Computed values

HfO₂(1̄11) (monoclinic, fluorinated, F coverage 18.3 nm⁻²), C atom (bonded to 3 H, and to Hf of the surface) of intact adsorbed AlMe3, coverage 0.76 per nm² by r2SCAN+rVV10 (remark: the surface is metastable, as it has a lower form; partly dissociated, with a bond stretched by over 18%; at best metastable, as a reacted form is lower; a bond of the surface opens) => shortest C–H bond length 1.09 Å, max. C-H bond distance 1.10 Å, bond length between adsorbate C and surface Hf 2.31 Å, height h above the top non-H atom of the adsorbate-free slab 0.1 Å
In-Zn-O in the amorphous phase (In:Zn at. ratio 1:2), O atom (of a hydroxyl; neighbours Zn at 1.99 Å (which has 4 O), Zn at 2.13 Å (4 O), In at 2.29 Å (6 O); H at 0.989 Å; 0.99 Å from the defect) at interstitial H (charge +1; as a hydroxyl; nearest metals Zn at 2.5 Å, Zn at 2.5 Å, In at 2.7 Å, In at 2.9 Å and Zn at 3.1 Å), 1 eV broadening, energy scale calibrated to ZnO's measured peak by r2SCAN with half a core hole (remark: not checked against measurements; a learned potential made the glass; includes a lasting rearrangement of the glass) => σ_peak (O K-edge absorption, 1st of 3 peaks) 0.82 Mb, O K-edge XANES peak height (absolute cross section, 2nd of 3 peaks) 1.36 Mb, O K-edge XANES intensity at the top of peak 3 of 3 (as a cross section) 0.54 Mb
rutile SnO2 [P42/mnm], Ru on Sn's site, charge 0, spin 1, about D2h symmetry, nucleus: Sn with 6 O at 2.06 to 2.07 Å, 3.19 Å from the atom with the most spin, mean of 2 alike by HSE06 hybrid DFT (remark: the isotropic part lacks core polarization) => principal ¹¹⁹Sn hyperfine coupling constant of smallest magnitude 62.9 MHz, ¹¹⁹Sn hyperfine A-tensor eigenvalue with the second-largest absolute value 63.1 MHz, A(¹¹⁹Sn) principal value (largest in magnitude) 65.9 MHz
wurtzite AlN [P6₃mc], Cr-on-Al substitution, net spin 1 μB at charge +2 and 2 μB at charge +1 by DD-r2SCAN (remark: such values missed their lab check) => E_rel (q = +2, from the q = +1 geometry) 0.74 eV, SHR in charge state +2, from the geometry of charge state +1 8.2, effective phonon energy ħΩ in charge state +2, along the +2/+1 configuration coordinate 84 meV, E_rel (q = +1, from the q = +2 geometry) 0.79 eV, SHR in charge state +1, from the geometry of charge state +2 8.8, effective phonon energy ħΩ in charge state +1, along the +2/+1 configuration coordinate 84 meV
dissociative ionization of gaseous MoCl₅(NH₂) to MoCl₅⁺ + NH₂ + 2e⁻ by electron impact by CCSD(T)//ωB97X-D3(BJ) (remark: not checked against measurements; some of this molecule's thresholds have a large triples correction) => Eth (thermochemical, 0 K) 10.78 eV
interstitial H near the interface of amorphous Al2O3 on SnO(001), 0.0 Å into the SnO from interface 1, bonded to 1 O at charge +1, bonded to 1 Sn at charge -1, Fermi level at the VBM of SnO, against H2 molecules by HISS (remark: one site in one model; its depth differs with its charge; not checked against measurements) => defect formation energy in charge state +1 -1.42 eV
Si(111) with a monolayer of Br (one on each outermost Si atom), etch step (*Si)3SiBr + H2O(g) → (*Si)3Si(OH) + HBr(g) (H2O replacing Br), 1.15 nm² cell by r2SCAN+rVV10 (remark: not checked against measurements) => ΔE_ads prior to reaction (< 0 when bound) -0.17 eV, E(separated products) − E(separated reactants) 0.06 eV, relative energy of the adsorbed product state (separated reactants = 0) -0.24 eV, E_des of the gaseous product 0.31 eV
rutile TiO₂ [P4₂/mnm], Ru-on-Ti substitution, charge 0, spin 1, about D2h symmetry, nucleus: Ti with 6 O at 1.91 to 1.99 Å, 3.59 Å from the atom with the most spin, mean of 4 alike by DD-PBE0 on HSE06 geometries (remark: not checked against measurements) => CQ(⁴⁷Ti) -17.7 MHz
single B adatom on the Ru(101̄0) surface by transition-state theory on PBEsol (remark: the same calculation in r2SCAN+rVV10 missed its lab check on barriers) => site-to-site jump frequency per path along the second-easiest direction at 25 °C 5.4e-07 s⁻¹, site-to-site jump frequency per path along the second-easiest direction at 100 °C 0.0038 s⁻¹, site-to-site jump frequency per path along the second-easiest direction at 250 °C 95 s⁻¹, site-to-site jump frequency per path along the second-easiest direction at 400 °C 26000 s⁻¹
low-cristobalite SiO₂(101) (single-silanol coverage: 4.9 nm⁻²), band of the Si-O stretch of OH bonded to Si (mixed with the motion of the slab's own bonds; 3 modes per cell) at the reacting site after the step Y-O-H* + HfCl4 → Y-O-HfCl3* + HCl (earlier: YCp3 binds at O-H and loses Cp as CpH, then H2O replaces the grafted group's Cp with OH, releasing CpH (twice)), 1.6 nm² cell by rev-vdW-DF2 (remark: one OH had gained or lost an atom beforehand, which the equation doesn't show; the product may have lower forms) => average length of the bonds undergoing the stretching vibration 1.646 Å
CuAl [C2/m], randomly placed Cl atoms on Cu sites, 6.0 per 100 lattice sites, or 12% of the Cu sites, atoms at rest, averaged over directions by PBEsol + Kubo-Greenwood (remark: the lattice partly rebuilt itself on relaxing) => residual resistivity ρ0 98.7 μΩ-cm, residual resistivity per unit defect concentration 16 μΩ cm per % of sites
the gas-phase protolysis MoO2Cl2 + CH3SH → MoO2(CH3S)Cl + HCl by ωB97M-V//ωB97X-D3(BJ) => Eckart tunneling coefficient of the highest-lying transition state at 100 °C 1.1, Eckart tunneling coefficient of the highest-lying transition state at 200 °C 1.1, Eckart tunneling coefficient of the highest-lying transition state at 300 °C 1, Eckart tunneling coefficient of the highest-lying transition state at 400 °C 1
amorphous In-Ga-Zn oxide (In:Ga:Zn = 5:1:3), O atom (bonded to 1 In, 1 Ga and 2 Zn; 3.17 Å from the defect) at an O vacancy (charge 0; the missing O was bonded to 2 In and 2 Zn; nearest metals Zn at 1.6 Å, Zn at 1.7 Å, In at 2.0 Å, In at 2.3 Å and Ga at 3.3 Å) by LAK on r2SCAN geometries (remark: such values missed their lab check; a learned potential made the glass; the structure isn't a minimum in HSE06) => electric quadrupole coupling constant C_Q of the O-17 nucleus -1.96 MHz
an extra Mn atom in hydrogenated amorphous silicon carbonitride (SiCN:H) with 39% H, mean over cells' lowest sites by PBEsol on r2SCAN geometries (remark: not checked against measurements; the glass is a bond-switching model) => ε(2+/+) − Ev 0.95 eV, ε(+/0) − Ev 1.07 eV
amorphous oxide with a metal composition of In:Ga:Zn = 2:1:2, Zn atom (bonded to 4 O; 2.80 Å from the defect) at interstitial H (charge -1; as H on metal; nearest metals In at 1.8 Å, In at 2.2 Å, Ga at 2.7 Å, Zn at 2.8 Å and Ga at 2.9 Å) by HSE06 on r2SCAN geometries (remark: such values missed their lab check; a learned potential made the glass; usually not the lowest form at this charge) => C_Q (e²qQ/h) of ⁶⁷Zn -18.3 MHz
Hf₀.₅Zr₀.₅O₂:(La,Ta) in the polar Pca2₁ phase, on 6.25% and 6.25% of cation sites respectively, (001) film at +2% biaxial strain, one quasi-random Hf14Zr14La2Ta2O64 cell, single domain, axis 1 the long one and 3 along the polarization as counted from fluorite by r2SCAN+rVV10 (remark: not checked against measurements) => stiffness tensor element c11 179 GPa, stiffness tensor element c22 344 GPa, stiffness tensor element c33 333 GPa, stiffness tensor element c23 103 GPa, stiffness tensor element c13 48 GPa, stiffness tensor element c12 48 GPa
hexagonal GaN, Mn-on-Ga substitution paired with a P-on-N substitution, charge 0, spin 2, about C3v symmetry, nucleus: Ga with 4 N at 1.93 to 1.98 Å, 2.86 Å from the atom with the most spin, mean of 3 alike by r2SCAN on HSE06 geometries => Voronoi atomic spin population ρ 0.004 electrons
wet-etch step in which aqueous H₂O₂ breaks the Zr-O bond of the ZrO₂ cluster model Zr(OH)₂F-OZr(OH)₃ while keeping its own O-O bond, 3 further explicit waters, etchant at 1 mol/L, a path on which the metal first binds the new group by PBE0-D3(BJ)/SMD//B3LYP-D4 (remark: this method missed its lab check; in ωB97M-V/SMD it lies below a neighboring minimum, so is no barrier from that side; includes the metal's uptake of water; the metal may hold too few waters; forms with a further bridge, which can be much lower, were left out) => G_rel of the 3rd TS (H transfer, T = 25 °C, zero at separated reactants) -71.7 kJ mol⁻¹
Zn_5 adsorbed on a 2D h-BN monolayer, lowest form found, unreacted with the surface by DFT (PBEsol) (remark: the same calculation in r2SCAN+rVV10 missed its lab check; a larger cell may hold a lower, longer shape) => −E_form per atom of the adsorbed cluster, relative to isolated adatoms (positive = stable) 0.36 eV, reaction energy for cluster(N) → cluster(N−1) + isolated adatom, all adsorbed 0.32 eV, per-atom energy with the bulk metal as zero 1.17 eV, Eb/n relative to isolated gas-phase atoms (positive = bound) 0.41 eV, energy cost of dividing into two surface-bound clusters with 3 and 2 atoms 1.09 eV
Ni at the coincidence interface of Mo(110) with N-terminated WC-type TaN(0001), one solute atom per 1.05 nm², matched at 15:14 surface cells, rotated by 0.4°, TaN strained by 1.4% and -0.7% by DFT (PBEsol) (remark: the same calculation in r2SCAN missed its lab check; an idealized interface, with no sites tried inside the TaN; the fracture surfaces are metastable) => Rice-Wang strengthening energy per solute atom (positive = strengthening, negative = embrittling), solute remaining on the Mo surface -0.81 eV
monoclinic ZrO₂, Ir-on-Zr substitution, charge -2, spin 1/2, about C1 symmetry, nucleus: Zr with 7 O at 2.06 to 2.29 Å and 1 Ir at 2.83 Å, 2.83 Å from the atom with the most spin by DD-PBE0 on HSE06 geometries (remark: not checked against measurements; this charge is never the stable one) => quadrupole interaction constant eQV_zz/h for zirconium-91 -18.5 MHz
C_O with added H near the a-Al₂O₃/a-In₃GaZn₂O₈ interface, 2.3 Å into the amorphous In3GaZn2O8 from interface 1 by HISS (remark: one site in one model; a nearby site is lower; a lower state of another sort isn't counted; includes a wider rearrangement of the stack; its depth differs with its charge; not checked against measurements) => hydrogen binding energy (positive when bound, relative to the free atom) for a charge-conserving reaction at q = +4 1.17 eV
Al₀.₂₅Ga₀.₇₅N capped with Si₃N₄ on its polar surfaces, N dangling bond (backed by two Al and one Ga) (charge -1; 0.9 Å into the Al0.25Ga0.75N from the interface at the N face (000-1) of Al0.25Ga0.75N; nearest its centre are N at 0.0 Å, Al at 1.8 Å and Al at 1.8 Å) in a stack by PBEsol on HSE06 geometries (remark: atoms' shifts narrowly missed their lab check; one small model of the interface) => initial-state N 1s core-level shift (CLS) in binding energy due to the defect for a single atom at 3.1 Å from its centre (lower in value of 2 inequivalent sites there) -0.61 eV, defect-induced initial-state N 1s binding-energy shift averaged over 2 atoms 3.1 Å from the defect center (higher-valued of 2 site types at that distance) -0.43 eV, initial-state N 1s core-level shift (CLS) in binding energy due to the defect for a single atom at 3.2 Å from its centre (lower in value of 2 inequivalent sites there) -0.46 eV, change in N 1s binding energy on introducing the defect (initial-state model, single atom, higher in value of 2 kinds of site 3.2 Å from the defect centre) -0.40 eV, N 1s ΔBE due to the defect (initial state, single atom, r = 3.3 Å from the defect centre) -0.48 eV
reaction Ni(CH2CHCH2)(Cp)* → Ni(cyclo[CCHCHCHCH])(CH2CHCH2)* + H* on Ni-terminated δ-Ni2Si(100) (axes b < a < c) precovered with 1.9 CH2CHCH2 per nm², 1.05 nm² cell by harmonic transition-state theory on r2SCAN+rVV10//rev-vdW-DF2 (remark: the same calculation in rev-vdW-DF2 missed its lab check on clean surfaces' barriers; the layer rearranges into a higher form than its reference, and a lower one may exist; an adsorbate's ring lies on the surface, and has nearly left its metal; the barrier may be too high, as the path starts above the reactants' lowest state; may be too fast, as any rise to the separated fragments isn't counted) => log10 kf(200 °C) in s⁻¹ 1.7, log10 kf(300 °C) in s⁻¹ 3.8, log10 kf(400 °C) in s⁻¹ 5.3